Calculated properties

orthorhombic BaIn2O4 [Pnma] / r²SCAN shifted to the HSE06 gap / n (E ∥ a, λ = 589 nm): 2.07 / refractive index n_b at 589 nm: 2.10 / refractive index along the c axis at 589 nm: 2.06
defect chalcopyrite CdGa2Se4 [I-4] / r²SCAN+rVV10 shifted to the HSE06 gap / ordinary refractive index at 589 nm: 2.78 / refractive index along the c axis at 589 nm: 2.77
orthorhombic KHg2AlSe4 [I222] / r²SCAN+rVV10 shifted to the HSE06 gap / n (E ∥ a, λ = 589 nm): 2.95 / refractive index n_b at 589 nm: 2.71 / refractive index along the c axis at 589 nm: 2.37
monoclinic MnAlTeO6 [C2/c] / r²SCAN+U shifted to the HSE06 gap / 589 nm refractive index along an indicatrix axis inclined at 24° to a: 2.24 / refractive index n_b at 589 nm: 2.25 / principal index of refraction at λ = 589 nm with vibration direction 23° from c: 2.33
monoclinic AlSCl [C2/m] / r²SCAN+rVV10 shifted to the HSE06 gap / principal index of refraction at λ = 589 nm with vibration direction 48° from c: 1.91 / 589 nm refractive index along an indicatrix axis inclined at 20° to a: 1.96 / refractive index n_b at 589 nm: 1.97
tetragonal Cs2CeS2Br2 [I4/mmm] / r²SCAN+rVV10 shifted to the HSE06 gap / ordinary refractive index at 589 nm: 2.28 / refractive index along the c axis at 589 nm: 2.00
Sr3ZnPtO6 [R-3c] / r²SCAN shifted to the HSE06 gap / ordinary refractive index at 589 nm: 2.06 / refractive index along the c axis at 589 nm: 2.16
Tl2TcCl6 [P-3m1] / r²SCAN+rVV10 shifted to the HSE06 gap / ordinary refractive index at 589 nm: 2.29 / refractive index along the c axis at 589 nm: 2.24
monoclinic ordered Rb0.5Li0.5AgTe [C2/m] / r²SCAN+rVV10 shifted to the HSE06 gap / 589 nm refractive index along an indicatrix axis inclined at 34° to a: 2.84 / refractive index n_b at 589 nm: 2.90 / principal index of refraction at λ = 589 nm with vibration direction 11° from c: 3.40
rhombohedral Na4La3BiS8 [R-3m] / r²SCAN shifted to the HSE06 gap + spin-orbit coupling / ordinary refractive index at 589 nm: 2.67 / refractive index along the c axis at 589 nm: 2.46
monoclinic C6H16Cl4CoN2 [C2/c] / r²SCAN+rVV10 shifted to the HSE06 gap / refractive index n_b at 589 nm: 1.60 / principal index of refraction at λ = 589 nm with vibration direction 8° from c: 1.60 / n (λ = 589 nm, E nearly ⊥ bc): 1.62
orthorhombic Na2HoMoO4(PO4) [Ibca] / r²SCAN shifted to the HSE06 gap / n (E ∥ a, λ = 589 nm): 1.74 / refractive index n_b at 589 nm: 1.79 / refractive index along the c axis at 589 nm: 1.76
KNbOBr2Cl2 [C2] / r²SCAN+rVV10 shifted to the HSE06 gap / refractive index n_b at 589 nm: 1.99 / 589 nm refractive index along an indicatrix axis inclined at 29° to a: 2.11 / principal index of refraction at λ = 589 nm with vibration direction 46° from c: 2.28
orthorhombic NaBeCrSe3 [Cmcm] / r²SCAN shifted to the HSE06 gap / n (E ∥ a, λ = 589 nm): 3.25 / refractive index n_b at 589 nm: 2.84 / refractive index along the c axis at 589 nm: 2.95
tetragonal Nb2NiRuSn2 [I-42d] / r²SCAN shifted to the HSE06 gap / ordinary refractive index at 589 nm: 5.31 / refractive index along the c axis at 589 nm: 5.50
tetragonal Cs2MnF5 [P4/mmm] / r²SCAN+U shifted to the HSE06 gap / ordinary refractive index at 589 nm: 1.50 / refractive index along the c axis at 589 nm: 1.46
monoclinic KLiCN2 [P2/c] / r²SCAN shifted to the HSE06 gap / refractive index along the c axis at 589 nm: 1.57 / refractive index n_b at 589 nm: 1.86 / n(589 nm) for E ⊥ bc: 1.87
LiCoSe2 [P-3m1] / r²SCAN shifted to the HSE06 gap / ordinary refractive index at 589 nm: 4.99 / refractive index along the c axis at 589 nm: 3.35
orthorhombic CrPO4 [Pnma] / r²SCAN+U shifted to the HSE06 gap / n (E ∥ a, λ = 589 nm): 1.87 / refractive index n_b at 589 nm: 1.92 / refractive index along the c axis at 589 nm: 1.86
monoclinic BaNd2BeO5 [P2_1/c] / r²SCAN shifted to the HSE06 gap / refractive index n_b at 589 nm: 2.03 / principal index of refraction at λ = 589 nm with vibration direction 11° from c: 2.05 / 589 nm refractive index along an indicatrix axis inclined at 12° to a: 2.07
Rb3K3Te2S4 [P-62m] / r²SCAN+rVV10 shifted to the HSE06 gap / ordinary refractive index at 589 nm: 1.83 / refractive index along the c axis at 589 nm: 2.63
triclinic C13H14N6O2 [P-1] / r²SCAN+rVV10 shifted to the HSE06 gap / principal index of refraction at λ = 589 nm with vibration direction 39° from c: 1.67 / 589 nm refractive index along an indicatrix axis inclined at 24° to a: 1.76 / refractive index at 589 nm in a direction 35° from the b axis: 1.91
monoclinic Gd3Si2O6Cl5 [C2/m] / r²SCAN shifted to the HSE06 gap / 589 nm refractive index along an indicatrix axis inclined at 7° to a: 1.69 / refractive index (589 nm, nearly ⊥ ab plane): 1.70 / refractive index n_b at 589 nm: 1.74
Li8Mn2Fe2O11 [P1] / r²SCAN+U shifted to the HSE06 gap / 589 nm refractive index along an indicatrix axis inclined at 25° to a: 2.08 / refractive index at 589 nm in a direction 12° from the b axis: 2.22 / principal index of refraction at λ = 589 nm with vibration direction 40° from c: 2.26